[HSE06 hybrid DFT] chalcopyrite AgAlTe2, under biaxial strain of +0.8% in the (110) plane: calculated smallest valence-to-conduction band gap at the same k-point = 2.019 eV [measured: unstrained AgAlTe2 (chalcopyrite, I-42d): band gap = 2.2 eV]
[PET-OMat-S (machine-learned potential)] tetragonal CaZn4Si3 [P4/mmm, No. 123]: bulk modulus B = 67 GPa